First-principles data

CeOI₂ [R3m]; SevenNet-l3i5+D3(BJ) (machine-learned potential); E_f: -2.25 eV atom⁻¹
Ca₆Si₂NF [Fm3̄m]; GGA-PBEsol; E_f: -1.15 eV atom⁻¹
ordered ZrSe₀.₅S₀.₅ [Ama2]; TM (remark: doubtful: it includes the strain energy of another functional's geometry); E_f: -1.47 eV atom⁻¹
AlCa₂NaSe₄ [I4̄2m]; GGA-PBEsol; E_f: -1.36 eV atom⁻¹
ordered In₀.₅Al₀.₅O [Cm]; TM (remark: doubtful: it includes the strain energy of another functional's geometry); E_f: -1.98 eV atom⁻¹
NiFe₂Rh₆Ti₃ [C2/m]; GGA-PBEsol; E_f: -0.52 eV atom⁻¹
Lu₆P₃As₂Bi [C2/m]; BEEF-vdW (remark: doubtful: it includes the strain energy of another functional's geometry); E_f: -1.30 eV atom⁻¹
OsCdF₆ [R3̄]; r²SCAN; E_f: -2.04 eV atom⁻¹
In₃As₂Sb [P31m]; PET-OMAD-S (machine-learned potential); E_f: -0.14 eV atom⁻¹
Au₂La₃ [P4/mbm]; AM05 (remark: doubtful: it includes the strain energy of another functional's geometry); E_f: -0.59 eV atom⁻¹
Au₅Hf₃ [P4/mmm]; r²SCAN; E_f: -0.58 eV atom⁻¹
AlCo₄Mn₃ [Cmcm]; PET-OMat-S (machine-learned potential); E_f: -0.21 eV atom⁻¹